Calculations on the neutral uranium vacancy in rhombohedral CaUO₄ (24-atom supercell) with TASK yield a net μ_spin per cell of 6 μ_B and a highest spin magnetic moment among all atomic sites of 0.974 μ_B.
With SevenNet-0 (machine-learned potential), we obtain for the (110) surface of YTaO4 (I41md) (12.2 Å film) a surface formation energy of 0.78 J/m^2.
Calculations on Ga₃PAs₂(110) surface (C222₁) (10.6 Å thick) with PET-MAD-S 1.6 (machine-learned potential) yield a surface formation energy of 1.19 J/m^2.
Calculations on TiAs2-type hafnium diantimonide with r2SCAN+SOC yield a DOS near E_F (about ±0.4 eV) of 0.264 states/eV per atom.
With r2SCAN+SOC, we obtain for the (100) surface of La2AgCu (Pmn21) (7.0 Å film) an E_vac − E_F of 3.07 eV.
With PBEsol, we obtain for neutral nickel on the manganese site (next to 6 Fe, 3 Mn, 1 Ni and 2 Pt) in Ni₂PtFe₃Mn₂ (Pm) (32-atom supercell) (remark: doubtful: a reported test of magnetic order or of stability may not show what is said of it) a net μ_spin per cell of 24.13 μ_B and a highest spin magnetic moment among all atomic sites of 2.540 μ_B.
With r2SCAN, we obtain for Cs2PdI2Br4 (I4/mmm) a calculated largest E_g near the Fermi energy of 0.851 eV and a calculated energy gap between occupied and unoccupied states of 0.851 eV.
With HSE06, we obtain for Pd5Se (C2/m) a calculated VBM–CBM gap of 0.00 eV.